Task: estimate the r2SCAN result for Nb3CrC4 (Pm-3m) (+2% biaxial strain in the (001) plane, other dimensions held).
Answer: lowest zone-center optical phonon frequency (negative if imaginary) 175.4 1/cm

Q: What does PET-OMAD-S+D3(BJ) (machine-learned potential) give for rhombohedral Hg2Cd3S5 (R3m, rhombohedral)?
A: The lowest zone-center optical phonon frequency (negative if imaginary) is 17.49 1/cm.

Q: What does HSE06 give for ScTi2N3 (P-3m1)?
A: The lowest zone-center optical phonon frequency (negative if imaginary) is 182.3 1/cm.

Task: estimate the r2SCAN result for La2Pd3 (Immm).
Answer: lowest zone-center optical phonon frequency (negative if imaginary) 52.47 1/cm